Simulation summary

orthorhombic CuGeO3 (Pnma)
functional: r2SCAN+U
shear modulus μ: 51 GPa
elastic modulus (E): 137 GPa

tetragonal Zn2SrSb2 (I4/mmm)
functional: r2SCAN+rVV10
E_f: -0.51 eV per atom

cubic Ag3Ge5P6 (I-43m), temperature: 900, bands: hse06, carriers: holes, doping: 19
functional: r2SCAN's bands fitted to HSE06's (with spin-orbit coupling)
band-gap energy of the bands employed, from HSE06 with spin-orbit coupling (SOC): 0.90 eV

trigonal Bi2CdYBaLi5Sb2 (P3m1), temperature: 600, bands: hse06, carriers: electrons, doping: 19
functional: phonons at Γ and the response to a field (r2SCAN)
low-frequency dielectric constant used as input to AMSET: 25.8
effective polar-optical-phonon (POP) energy: 21 meV

Bi2MnO4 (P21/c), temperature: 300
functional: hybrid DFT (HSE06)
Γ_4ph/Γ_total of heat-carrying modes (300 K, BTE, HSE06): 13.0 %
MFP below which phonons contribute 50% of κ_lat at room temperature (HSE06, BTE): 14.1 nm

trigonal Th5BaP4 (P-3m1)
functional: DFT (PBEsol)
shear modulus μ: 22 GPa
elastic modulus (E): 58 GPa

Co2Fe4TeSe5 (Pm)
functional: DFT (r2SCAN)
computed smallest direct band-gap energy Eg,dir: 0.64 eV

AcBi2 (C2/m)
functional: r2SCAN+rVV10
bulk elastic modulus: 49 GPa

half-Heusler NiScSb
functional: hybrid DFT (HSE06)
E_f: -1.05 eV per atom

cubic HfH3 (Pm-3n)
functional: DFT (r2SCAN)
net magnetization: 0.00 μB per atom

KMn2FeO6 (P-31m), (0001) surface
functional: r2SCAN+U
E_surf: 0.32 J/m2

orthorhombic AlRe2B2 (Cmmm)
functional: r2SCAN+rVV10
computed Eg: 0.00 eV

orthorhombic NbTaScO2N3 (Cmc2_1)
functional: DFT (r2SCAN)
net magnetization: 0.00 μB per atom

rhombohedral Sn4CuPd2 (R-3m), spin-orbit: if heavy
functional: the bands' velocities (r2SCAN, with PBEsol's spin-orbit correction)
unscreened free-carrier plasma energy (r2SCAN meta-GGA, any SOC correction included): 6.10 eV

tetragonal CuLu2O4 (I4/mmm)
functional: r2SCAN+U
bulk elastic modulus: 171 GPa

MnSiP5 (Cm)
functional: DFT (PBEsol)
cell volume per atom: 14.8 Å³/atom